Compound & Symmetry & Case & Functional & Result \\
\hline
Mg7PbSe6Te2 & Amm2, No. 38 & +2.4% uniaxial strain along [001] & PBEsol & calculated band-gap energy 1.74 eV \\
AlTaSe4 & P-6m2, No. 187 & - & optB88-vdW & cell volume per atom 22.5 A^3/atom \\